DFT results

| Compound | Symmetry | Functional | Density of states N(E) averaged over approximately EF ± 0.2 eV [states/eV per atom] | Mean magnitude of the group velocity on the Fermi surface [10⁵ m/s] |
|---|---|---|---|---|
| InSb | No. 12 | DFT (LDA) | 0.536 | 11.14 |